First-principles data

r2SCAN + SOC predicts that holes in Rb2GeS3 (space group C2/m) has a peak relaxation-time-normalized power factor at 300 K of 6.9 ×10¹⁰ W/(m K² s), a peak relaxation-time-normalized power factor at 600 K of 10 ×10¹⁰ W/(m K² s) and a peak relaxation-time-normalized power factor at 900 K of 12 ×10¹⁰ W/(m K² s).